Calculated properties

Task: estimate the HSE06 result for a Fe-on-In substitution (Fe_In) in bixbyite In2O3 (on In bonded to 6 O at 2.19 Å on average, magnetization 4 μB per cell at charge +1 and 5 μB per cell at charge 0).
Answer: ε(+/0) − E_v 0.74 eV and donor ionization energy (+/0) 1.86 eV

Task: estimate the transition-state theory on ωB97M-V//r2SCAN+rVV10 result for the reaction O-H* + Hf(MeCp)2Me2 → O-Hf(MeCp)2Me* + CH4 (Hf(MeCp)2Me2 = dimethylbis(methylcyclopentadienyl)hafnium) on OH-terminated amorphous HfO2 (6.7 OH nm⁻²) (1.19 nm² surface unit cell, gas-phase pressure of 10 Pa) (remark: r2SCAN+rVV10 missed its lab check on sticking probabilities; a higher saddle may lie on the way; an approximate top, which may be no true saddle; crowded by its periodic images; one patch of a glass that a learned potential made).
Answer: log10(r_net / s⁻¹) per site at 150 °C, competing reactions neglected -1.6, log10(r_net / s⁻¹) per site at 250 °C, competing reactions neglected 0.5, log10(r_net / s⁻¹) per site at 350 °C, competing reactions neglected 0.1 and log10(r_net / s⁻¹) per site at 450 °C, competing reactions neglected -0.3

Task: estimate the B2GP-PLYP-D3(BJ)//ωB97X-D3(BJ) result for the gas-phase DI channel e⁻ + CHBr → 2e⁻ + CBr⁺ + H (remark: this method's mean absolute error is over its lab check's limit; a ground state's spin is unsure).
Answer: E_th (thermochemical, 0 K) 12.04 eV

Q: What does HSE06 give for CuZr5Sb3 (#193) (r2SCAN-optimized geometry)?
A: The ballistic conductance per unit area across the (0001) plane is 0.460 ×10¹⁵ S/m², the ballistic conductance per unit area across the (10-10) plane is 0.215 ×10¹⁵ S/m², the ballistic conductance per unit area across the (11-20) plane is 0.219 ×10¹⁵ S/m² and the ballistic conductance per unit area across the (10-11) plane is 0.394 ×10¹⁵ S/m².

Task: estimate the PBEsol result for interstitial Al (Al_i) in AlRe2 (#139) (remark: the same calculation in r2SCAN missed its lab check on diffusion in compounds; a lower path may exist).
Answer: migration barrier in the basal plane 0.14 eV, Q⊥c (formation plus migration), stoichiometric crystal at 300 °C 7.56 eV, migration energy in the basal plane, referenced to the lowest-energy metastable state on the migration path -0.03 eV, migration energy along the c axis 1.15 eV, c-axis diffusion activation energy Q, E_f + E_m, stoichiometric composition at 300 °C 8.57 eV and migration barrier along the c axis relative to the lowest metastable state on the path 0.98 eV

Task: estimate the CCSD(T)//ωB97X-D3(BJ) result for the gas-phase dissociative electron attachment e⁻ + C2F3 → C2F2⁻ + F (parent molecule: trifluorovinyl radical) (remark: not checked against measurements).
Answer: E_th (thermochemical, 0 K) 2.50 eV

Q: What does ωB97X-D3(BJ) give for gaseous RhCl(NH2) (name: amidochlororhodium) (remark: a ground state's spin is unsure)?
A: The d(Rh–Cl) is 2.215 angstrom, the d(Rh–N) is 1.848 angstrom and the chlorine–rhodium–nitrogen angle is 128 °.

Q: What does rev-vdW-DF2 give for splitting of CCHCO* into co-products CHC* and CO* on the (111) face of iridium (remark: not checked against measurements)?
A: The reaction energy E_rxn, non-interacting separate adsorbates is -0.43 eV.

Task: estimate the scalar-relativistic r2SCAN result for a single gas-phase pair of neutral Ge and Bi atoms (lowest-energy state found, μ > 0 for Bi(δ+) polarity).
Answer: dipole moment at a separation of 0.35 Å -2.52 D, dipole moment at a separation of 0.4 Å -2.62 D, dipole moment at a separation of 0.45 Å -0.52 D, dipole moment at a separation of 0.5 Å 2.95 D, dipole moment at a separation of 0.6 Å 1.37 D and dipole moment at a separation of 0.7 Å 0.68 D

Q: What does RPBE give for cluster of 5 Al atoms on Cu(100) (lowest-energy structure found, unreacted with the surface) (remark: the same calculation in r2SCAN+rVV10 missed its lab check; a larger cell may hold a lower, longer shape)?
A: The cluster binding energy per atom vs. separated adatoms on the surface (positive = bound) is 0.22 eV, the dissociation energy for loss of one atom as an isolated adatom is 0.20 eV, the ΔE per atom relative to bulk metal is -0.10 eV, the E_b/n relative to isolated gas-phase atoms (positive = bound) is 3.26 eV and the energy to split into supported clusters of 3 and 2 atoms is 0.54 eV.

Task: estimate the scalar-relativistic r2SCAN result for a single gas-phase pair of neutral Al and Pb atoms (lowest of the calculated electronic states).
Answer: E_HOMO at R = 1.2 Å -5.63 eV, E_HOMO at R = 1.3 Å -5.47 eV, E_HOMO at R = 1.4 Å -5.32 eV, E_HOMO at R = 1.5 Å -5.18 eV, E_HOMO at R = 1.6 Å -5.03 eV and E_HOMO at R = 1.8 Å -4.75 eV

Q: What does r2SCAN+rVV10 give for the reaction SiH3* + H* → SiH2* + H2(g) (elimination from an adsorbed fragment; the group's H leaves with the other site's H) at the two atoms of one dimer (Si-SiH3 and Si-H) on 2×1-reconstructed Si(001), otherwise H-terminated (2.36 nm² surface cell)?
A: The zero-point correction to the activation barrier is -0.15 eV.

Q: What does transition-state theory on HSE06-D3(BJ)//r2SCAN+rVV10 give for HfCl4 adsorbed on a full inhibitor layer of CF3COOH (bound by CF3COOH + OH* → C2O2F3* + H2O; 3.4 per nm²), less one molecule per cell, on OH-terminated amorphous SiO2 (4.1 OH nm⁻²) (1.45 nm² surface unit cell, gas-phase pressure of 10 Pa) (remark: not checked against measurements; one patch of a glass that a learned potential made; the slab has a lower form; with estimated vibrations)?
A: The base-10 logarithm of the equilibrium fractional coverage of the intact adsorbate at 250 °C, without reactions is -4.9.

Q: What does r2SCAN+rVV10 give for initially bare NiAl(110), after adsorbing 17.3 Cl per nm² (0.92 nm² cell) (remark: a rebuilt layer, which a real surface needn't reach)?
A: The mean Bader charge before modification of surface Al bonded to 1 Cl of the added atoms is 1.51 e, the post-modification mean Bader charge of surface Al bound to 1 added Cl is 1.95 e, the average initial length of the Al–Ni back bonds left unbroken by the modification, for surface Al atoms that bond to 1 added Cl is 2.509 angstrom and the post-modification average Al–Ni back-bond distance (unbroken bonds) at surface Al sites with 1 added Cl is 2.478 angstrom.

Q: What does RPBE//rev-vdW-DF2 give for atomic H coadsorbed with Cp on Mo(110) (Cp preadsorbed at 2.3 per nm²) (surface cell area 1.75 nm²) (remark: the same calculation in rev-vdW-DF2 missed its lab check on clean surfaces)?
A: The formation energy w.r.t. H2 gas is -0.54 eV.

Q: What does r2SCAN-D4/SMD//B3LYP-D4 give for Si–O scission in SiH3-OH by HF2⁻(aq) (3 additional explicit water molecules, 1 M etchant, associative mechanism) (remark: this method missed its lab check)?
A: The relative Gibbs energy of the pre-reactive complex (25 °C, separated reactants as zero) is 11.1 kJ mol⁻¹, the first transition-state Gibbs energy referenced to infinitely separated reactants (silicon–fluorine bond formation and 2 hydrogen transfers, 25 °C) is 46.6 kJ mol⁻¹, the ΔG(INT1, adduct) at 25 °C relative to separated reactants is 25.2 kJ mol⁻¹, the G_rel of the 2nd TS (2 H transfers, T = 25 °C, zero at isolated reactants) is 27.2 kJ mol⁻¹, the free energy of intermediate 2 (an adduct) with respect to the isolated reactants at 25 °C is 11.8 kJ mol⁻¹ and the product-complex free energy at 25 °C, referenced to the free reactants is -7.6 kJ mol⁻¹.